DFT results

When an O atom (bonded to 2 Ga and 1 Zn at 1.84 to 1.93 Å) in amorphous InGaZnO4 of low density (5.24 g/cm³) (defect-free, quenched sample 1) is calculated with r2SCAN meta-GGA (remark: such values missed their lab check; a learned potential made the glass), the ¹⁷O quadrupolar coupling constant C_Q is 4.66 MHz and the η (EFG) is 0.70.

When an O atom (bonded to 3 In; 3.79 Å from the defect) at interstitial H (charge -1; as a hydroxyl; nearest metals Zn at 2.3 Å, Zn at 2.5 Å, In at 2.7 Å, In at 2.9 Å and In at 2.9 Å) in a-In-Zn-O (cation ratio In:Zn = 2:1) is calculated with LAK on r²SCAN geometries (remark: such values missed their lab check; a learned potential made the glass; it may ionize in a larger cell; metals trap two of the electrons, and in HSE06 such forms are almost never as stable as charge +1; includes a lasting rearrangement of the glass), the ¹⁷O quadrupolar coupling constant C_Q is 3.59 MHz.

We ran HSE06 on r²SCAN geometries on an O atom (bonded to 3 In at 2.07 to 2.16 Å) in amorphous In-Zn oxide (In:Zn = 5:1) (defect-free, quenched sample 2) (remark: such values missed their lab check; a learned potential made the glass) and found that its ¹⁷O quadrupolar coupling constant C_Q is 6.39 MHz.

We ran LAK on r²SCAN geometries on an O atom (bonded to 1 In and 2 Ga at 1.80 to 2.14 Å) in a-In-Ga-O (cation ratio In:Ga = 1:1) (pristine structure from quench run 4) (remark: such values missed their lab check; a learned potential made the glass) and found that its ¹⁷O quadrupolar coupling constant C_Q is 5.50 MHz.

We ran r2SCAN meta-GGA on an O atom (bonded to 2 Ga and 2 Zn; 2.96 Å from the defect) at interstitial H (charge -1; as H on metal; nearest metals Zn at 1.7 Å, In at 1.9 Å, Zn at 2.8 Å, Zn at 2.9 Å and Zn at 3.2 Å) in amorphous oxide with a metal composition of In:Ga:Zn = 1:3:6 (remark: such values missed their lab check; a learned potential made the glass; usually not the lowest form at this charge) and found that its ¹⁷O quadrupolar coupling constant C_Q is 2.78 MHz and its η (EFG) is 0.20.

We ran HSE06 on r²SCAN geometries on an O atom (bonded to 3 Ga; 3.45 Å from the defect) at interstitial H (charge -1; as H on metal; nearest metals Ga at 1.5 Å, Ga at 3.0 Å, Ga at 3.1 Å, Ga at 3.1 Å and Ga at 3.2 Å) in a-Ga₂O₃ (remark: such values missed their lab check; a learned potential made the glass; usually not the lowest form at this charge) and found that its ¹⁷O quadrupolar coupling constant C_Q is 6.63 MHz.

We ran LAK on r²SCAN geometries on an O atom (bonded to 3 In and 1 Zn; 3.49 Å from the defect) at an O vacancy holding two H (charge 0; as two H on metals; the missing O was bonded to 1 In, 1 Ga and 1 Zn; nearest metals Zn at 1.9 Å, Ga at 1.9 Å, In at 2.3 Å, Zn at 3.4 Å and Zn at 3.5 Å) in amorphous In-Ga-Zn oxide (In:Ga:Zn = 5:1:6) (remark: such values missed their lab check; a learned potential made the glass) and found that its ¹⁷O quadrupolar coupling constant C_Q is -2.82 MHz.

When an O atom (bonded to 2 In and 2 Zn; 2.91 Å from the defect) at an O vacancy (charge 0; the missing O was bonded to 1 In, 1 Ga and 2 Zn; nearest metals Ga at 1.6 Å, Zn at 1.7 Å, In at 2.4 Å, Zn at 2.6 Å and Zn at 3.3 Å) in amorphous oxide with a metal composition of In:Ga:Zn = 1:1:4 is calculated with HSE06 on r²SCAN geometries (remark: such values missed their lab check; a learned potential made the glass), the ¹⁷O quadrupolar coupling constant C_Q is 3.56 MHz.